First-principles data

ωB97X-D3(BJ) predicts that the addition channel of the gas-phase RuO4 + HF reaction leading to RuO3(OH)F has an activation entropy at 298 K and 1 bar (from separated reactants, singlet path) of -129.1 J/(mol K) and a zero-point contribution to the activation enthalpy (from separated reactants, singlet path) of 1.9 kJ/mol. ωB97X-D3(BJ) predicts that the gas-phase ligand exchange AlH2Cl + SiH4 → AlH3 + SiH3Cl has an activation entropy at 298 K and 1 bar (from separated reactants, singlet path) of -130.2 J/(mol K) and a zero-point contribution to the activation enthalpy (from separated reactants, singlet path) of 8.1 kJ/mol. ωB97X-D3(BJ) gives the gas-phase reaction WH2Cp2 + BCl3 → WHCp2Cl + BHCl2 an activation entropy at 298 K and 1 bar (from separated reactants, singlet path) of -175.9 J/(mol K) and a zero-point contribution to the activation enthalpy (from separated reactants, singlet path) of 7.9 kJ/mol. ωB97X-D3(BJ) predicts that the gas-phase oxidative addition Rh(acac) + HBr → RhH(acac)Br (acac: acetylacetonate) (remark: a ground state's spin is unsure) has an activation entropy at 298 K and 1 bar (from separated reactants, triplet path) of -115.5 J/(mol K) and a zero-point contribution to the activation enthalpy (from separated reactants, triplet path) of 0.3 kJ/mol. ωB97X-D3(BJ) predicts that the gas-phase protolysis Sc(Me-amd)Cp2 + N2H4 → Sc(Me-amd)(NH2NH)Cp + CpH (Me-amd: N,N'-dimethylacetamidinate) has an activation entropy at 298 K and 1 bar (from separated reactants, singlet path) of -189.8 J/(mol K) and a zero-point contribution to the activation enthalpy (from separated reactants, singlet path) of -10.8 kJ/mol. ωB97X-D3(BJ) predicts that the ligand-exchange pathway from SiH2I2 + SiCl(CH3)3 to SiHClI2 + SiH(CH3)3 in the gas phase has an activation entropy at 298 K and 1 bar (from separated reactants, singlet path) of -172.3 J/(mol K) and a zero-point contribution to the activation enthalpy (from separated reactants, singlet path) of 3.3 kJ/mol. ωB97X-D3(BJ) predicts that the gas-phase reaction HfCp2Cl2 + Si(OSiH3)3 → HfCp2Cl + SiCl(OSiH3)3 (second reactant: a molecular model of an E′ centre, which is a threefold Si with an unpaired electron; surface modeled: silica) has an activation entropy at 298 K and 1 bar (from separated reactants, doublet path) of -215.9 J/(mol K) and a zero-point contribution to the activation enthalpy (from separated reactants, doublet path) of 2.8 kJ/mol. PBE0-D3(BJ) predicts that the gas-phase reaction GaMe2(NiPr2) → GaMe2(NHiPr) + propene (remark: not checked against measurements) has an activation entropy at 298 K and 1 bar (one step) of 7 J/(mol K). ωB97X-D3(BJ) gives the gas-phase reaction TiCl4 + CH3CH2OH → Ti(CH3CH2O)Cl3 + HCl an activation entropy at 298 K and 1 bar (from separated reactants, singlet path) of -157.6 J/(mol K) and a zero-point contribution to the activation enthalpy (from separated reactants, singlet path) of -10.0 kJ/mol. ωB97X-D3(BJ) gives the gas-phase reaction B(CH3)(NH2)2 + NH3 → B(NH2)3 + CH4 an activation entropy at 298 K and 1 bar (from separated reactants, singlet path) of -140.3 J/(mol K) and a zero-point contribution to the activation enthalpy (from separated reactants, singlet path) of -6.4 kJ/mol. ωB97X-D3(BJ) predicts that the gas-phase protolysis NbCp(CO)4 + N2H4 → Nb(NH2NH)(CO)4 + CpH has an activation entropy at 298 K and 1 bar (from separated reactants, singlet path) of -182.2 J/(mol K) and a zero-point contribution to the activation enthalpy (from separated reactants, singlet path) of -9.0 kJ/mol.